With r2SCAN shifted to the HSE06 gap, we obtain for SrHfS3 (P21/m) a refractive index at 589 nm for light polarized at 23° to a of 2.53, a refractive index nb at 589 nm of 2.78 and an index of refraction at 589 nm for light polarized 32° from the c-axis of 2.79.
Calculations on YCuTe2 (P2/m) with r2SCAN+rVV10 shifted to the HSE06 gap yield a refractive index at 589 nm for light polarized at 16° to a of 4.20, a refractive index nb at 589 nm of 4.50 and an index of refraction at 589 nm for light polarized 17° from the c-axis of 4.60.
Calculations on VAgCs₂S₄ (Fddd, #70) with r2SCAN+rVV10 shifted to the HSE06 gap yield a refractive index na at 589 nm of 2.50, a refractive index nb at 589 nm of 2.36 and a refractive index along the c axis at 589 nm of 2.32.
With r2SCAN+rVV10 shifted to the HSE06 gap, we obtain for BaAu2SnS4 (I222) a refractive index na at 589 nm of 2.86, a refractive index nb at 589 nm of 2.81 and a refractive index along the c axis at 589 nm of 2.65.
With r2SCAN shifted to the HSE06 gap, we obtain for ZrNpCaO₆ (P3̄1c, #163) a refractive index perpendicular to the c axis at 589 nm of 2.13 and a refractive index along the c axis at 589 nm of 1.90.
With r2SCAN+rVV10 shifted to the HSE06 gap, we obtain for SnO (Cmce, #64) a refractive index na at 589 nm of 3.14, a refractive index nb at 589 nm of 2.98 and a refractive index along the c axis at 589 nm of 2.65. In the lab, SnO (P4/nmm) shows a refractive index of 2.78 (at 589 nm).
Calculations on SrCaCu2O4 (I4/mmm) with r2SCAN shifted to the HSE06 gap yield a refractive index perpendicular to the c axis at 589 nm of 3.12 and a refractive index along the c axis at 589 nm of 1.98.
With r2SCAN+rVV10 shifted to the HSE06 gap, we obtain for GeBr3Cl (Pmn21) a refractive index na at 589 nm of 1.87, a refractive index nb at 589 nm of 1.83 and a refractive index along the c axis at 589 nm of 1.88.
Calculations on LaCa₂GeS₄Cl₃ (Cmc2₁, #36) with r2SCAN shifted to the HSE06 gap yield a refractive index na at 589 nm of 2.20, a refractive index nb at 589 nm of 2.22 and a refractive index along the c axis at 589 nm of 2.25.
With r2SCAN shifted to the HSE06 gap, we obtain for CuPbNaS₂ (P2/c, #13) an index of refraction at 589 nm for light polarized 27° from the c-axis of 2.63, a refractive index nb at 589 nm of 2.64 and a refractive index at 589 nm for light polarized at 14° to a of 2.76.
With r2SCAN shifted to the HSE06 gap, we obtain for K₄UO₁₀P₂ (P4₂/nmc, #137) a refractive index perpendicular to the c axis at 589 nm of 1.63 and a refractive index along the c axis at 589 nm of 1.67.
Calculations on KCdScBr6 (P-31c) with r2SCAN+rVV10 shifted to the HSE06 gap yield a refractive index perpendicular to the c axis at 589 nm of 1.91 and a refractive index along the c axis at 589 nm of 1.87.
With r2SCAN+rVV10 shifted to the HSE06 gap, we obtain for UK₂O₂I₄ (C2/m, #12) an index of refraction at 589 nm for light polarized 44° from the c-axis of 1.86, a refractive index at 589 nm for light polarized at 45° to a of 2.10 and a refractive index nb at 589 nm of 2.17.
With r2SCAN shifted to the HSE06 gap with spin–orbit coupling, we obtain for Cs2TlAl3F12 (R-3m) a refractive index perpendicular to the c axis at 589 nm of 1.54 and a refractive index along the c axis at 589 nm of 1.53.
Calculations on HgRbAsCl₆ (P312, #149) with r2SCAN+rVV10 shifted to the HSE06 gap yield a refractive index perpendicular to the c axis at 589 nm of 2.00 and a refractive index along the c axis at 589 nm of 1.97.
With r2SCAN+rVV10 shifted to the HSE06 gap, we obtain for SnNaP (P6₃mc, #186) a refractive index perpendicular to the c axis at 589 nm of 3.88 and a refractive index along the c axis at 589 nm of 3.49.
Calculations on C₂₀H₁₄Br₂O₂ (P1̄, #2) with r2SCAN+rVV10 shifted to the HSE06 gap yield an index of refraction at 34° to the b-axis for a wavelength of 589 nm of 1.72, an index of refraction at 589 nm for light polarized 4° from the c-axis of 1.94 and a refractive index at 589 nm for light polarized at 38° to a of 2.05.
Calculations on BiMgSr₂P (Cmc2₁, #36) with r2SCAN shifted to the HSE06 gap with spin–orbit coupling yield a refractive index na at 589 nm of 3.75, a refractive index nb at 589 nm of 3.76 and a refractive index along the c axis at 589 nm of 3.51.
Calculations on C₁₅H₁₇BrN₂O₄ (P2₁, #4) with r2SCAN+rVV10 shifted to the HSE06 gap yield an index of refraction at 589 nm for light polarized 43° from the c-axis of 1.62, a refractive index nb at 589 nm of 1.68 and a refractive index at 589 nm for light polarized at 27° to a of 1.79.
Calculations on FeNiCl₆ (C2/m, #12) with r2SCAN+U+rVV10 shifted to the HSE06 gap yield a refractive index nb at 589 nm of 2.06, a refractive index at 589 nm for light polarized at 22° to a of 2.33 and an index of refraction at 589 nm for light polarized 44° from the c-axis of 2.98.
With r2SCAN+rVV10 shifted to the HSE06 gap, we obtain for MgBiKBr₆ (P312, #149) a refractive index perpendicular to the c axis at 589 nm of 2.06 and a refractive index along the c axis at 589 nm of 1.99.
With r2SCAN shifted to the HSE06 gap, we obtain for Nb₂ThSrO₈ (I4̄, #82) a refractive index perpendicular to the c axis at 589 nm of 2.11 and a refractive index along the c axis at 589 nm of 2.04.
With r2SCAN+rVV10 shifted to the HSE06 gap, we obtain for TcLi₂Br₆ (R3̄, #148) a refractive index perpendicular to the c axis at 589 nm of 2.34 and a refractive index along the c axis at 589 nm of 2.32.
With r2SCAN+rVV10 shifted to the HSE06 gap, we obtain for InSeF (C2/m, #12) an index of refraction at 589 nm for light polarized 24° from the c-axis of 2.24, a refractive index nb at 589 nm of 2.56 and a refractive index at 589 nm for light polarized at 47° to a of 2.63.